scission of surface-bound Al(CH3)Cl2 into surface-bound AlCl2 and CH3 on Mo(321); harmonic transition-state theory on optB88-vdW//rev-vdW-DF2 (remark: the same calculation in rev-vdW-DF2 missed its lab check on barriers); log₁₀ of the forward rate constant kf (s⁻¹) at 200 °C 9.1; log₁₀ of the forward rate constant kf (s⁻¹) at 300 °C 9.8; log₁₀ of the forward rate constant kf (s⁻¹) at 400 °C 10.3; common logarithm of the rate constant of the back reaction in s⁻¹ per site, at 300 °C and unit coverages 5.2; log10 of the reactive uptake coefficient per gas-surface collision at T = 300 °C 0.0
CH3* → CH2* + H* on CH3-precovered Rh(111) (6.0 CH3/nm²), lateral cell area: 1.01 nm²; harmonic transition-state theory on optB88-vdW//rev-vdW-DF2 (remark: the same calculation in rev-vdW-DF2 missed its lab check on clean surfaces' barriers; the search may have missed a lower arrangement of the layer); log₁₀ of the forward rate constant kf (s⁻¹) at 200 °C 10.7; log₁₀ of the forward rate constant kf (s⁻¹) at 300 °C 11.1; log₁₀ of the forward rate constant kf (s⁻¹) at 400 °C 11.4; common logarithm of the rate constant of the back reaction in s⁻¹ per site, at 300 °C and unit coverages 8.0
the reaction CH3N(CH2)CH3* → CH3N(CH)CH3* + H* on Ir(111); harmonic transition-state theory on RPBE//rev-vdW-DF2; log₁₀ of the forward rate constant kf (s⁻¹) at 200 °C 8.8; log₁₀ of the forward rate constant kf (s⁻¹) at 300 °C 9.5; log₁₀ of the forward rate constant kf (s⁻¹) at 400 °C 10.0; common logarithm of the rate constant of the back reaction in s⁻¹ per site, at 300 °C and unit coverages 6.7
reaction Ru(Me-amd)2(CO)2* + H* → Ru(Me-amd)(CO)2* + HMe-amd* on Ru(0001) precovered with 10.1 H per nm², 1.59 nm² cell, HMe-amd: N,N'-dimethylacetamidine, Me-amd: N,N'-dimethylacetamidinate; harmonic transition-state theory on RPBE//rev-vdW-DF2 (remark: the search may have missed a lower arrangement of the layer; the barrier may be too low, as DFT didn't follow the whole path; DFT didn't follow the whole path; may be too fast, as any rise to the separated fragments isn't counted); log10 of the forward rate constant in s⁻¹ at 200 °C, per site at unit coverages 4.9; log10 of the forward rate constant in s⁻¹ at 300 °C, per site at unit coverages 6.3; log10 of the forward rate constant in s⁻¹ at 400 °C, per site at unit coverages 7.3